Computed values

- S replacing Ti at the (131) twin boundary in C54-phase TiSi2, substituting on the most compressed Ti site, one solute atom per 0.73 nm², with a the shortest axis and c the longest: DFT (r2SCAN) (remark: not checked against measurements; the solute relaxes over 1 Å off that site) segregation energy E_seg (zero: solute substituting in bulk TiSi2, negative: bound) 0.01 eV